Formula  Space group  System  Functional  Result
orthorhombic MnCu₂  Pnma  under uniaxial strain of +4.5% in the [100] direction  DFT-PBE  density of states within about 0.4 eV of the Fermi level 0.652 states/eV per atom; largest spin moment on one atom 3.265 μB; energy relative to the unstrained cell 7.424 meV/atom; uniaxial stress, positive in tension 3.249 GPa
triclinic PtSn₃P₂  P1  -  LAK  density of states within about 0.4 eV of the Fermi level 0.093 states/eV per atom
orthorhombic TaW₂MoS₈  Pmm2  under +4.5% shear between [100] and [001]  DFT (LDA)  density of states within about 0.4 eV of the Fermi level 0.217 states/eV per atom
orthorhombic CdSTe₄  Pmn2₁  -  DFT-PBE  density of states within about 0.4 eV of the Fermi level 0.547 states/eV per atom